Simulation summary

Formula; Symmetry; Theory; Remark; net magnetization [μB per atom]
TlAuSe2; I-42d, tetragonal; r²SCAN+rVV10; -; 0.00
Zn4Be13S16; C2, monoclinic; r²SCAN; -; 0.00
Co3RuB5; P-1, triclinic; r²SCAN; the magnetic order is undecided; 0.00
Ca3ZrTi2Si3O15; C2/c; PBE0; -; 0.00
Li3Ag4Fe2Cr3O16; Cm, monoclinic; r²SCAN+U; the magnetic order is undecided; 0.04
Tl2ZnO2; P3m1, trigonal; rev-vdW-DF2; -; 0.00
PbCeN; P4/nmm, tetragonal; r²SCAN; -; 0.00
RhIn3; P63/mmc, hexagonal; PBEsol; -; 0.00
La3Si6N11; P4bm, tetragonal; r²SCAN; -; 0.00
PaUTi; P-6m2, hexagonal; PBEsol; -; 0.00
CeSn7O16; P21/c, monoclinic; HSE06; -; 0.00
Li2YScC2; F-43m, cubic; r²SCAN; -; 0.00
NaAlF4; Cmcm; r²SCAN+rVV10; -; 0.00
Na3PO4; R3c, rhombohedral; r²SCAN; -; 0.00
BaSr2SbN; P63/mmc, hexagonal; r²SCAN; -; 0.00
LaGdO3; Pna21, orthorhombic; r²SCAN; the magnetic order is undecided; 0.00
cubic SrHfO3; Pm-3m; r²SCANh; -; 0.00
Zn2CrTa2O8; P-1, triclinic; r²SCAN+U; -; 0.00
Li4Zr3S8; R-3m, rhombohedral; r²SCAN; -; 0.00
Li4LuMgP3; R3m, rhombohedral; r²SCAN+rVV10; -; 0.00
Na5B6C6; P-31m; r²SCAN; -; 0.00
BaScO3; Pm-3m, cubic; r²SCAN; -; 0.20
Cs2I4O11; P21, monoclinic; HSE06; -; 0.00
Ga4Zr3O12; C2/m, monoclinic; r²SCAN; -; 0.00
Bi6CdTe4; P-3m1, trigonal; r²SCAN+rVV10; -; 0.00
SrWON2; Pc, monoclinic; r²SCANh; -; 0.00
V4C3; Cmmm, orthorhombic; r²SCAN; -; 0.00
FeRuP8; P-1, triclinic; r²SCAN; -; 0.00
Ti3Nb2Al; P-3m1, trigonal; r²SCAN; the magnetic order is undecided; 0.00
LaAuAl3; I4mm, tetragonal; r²SCAN; -; 0.00
Sr2CdTeO6; P21/c; r²SCAN; -; 0.00
KLiBa2Ag2Te6; Pmmn, orthorhombic; r²SCAN+rVV10; -; 0.00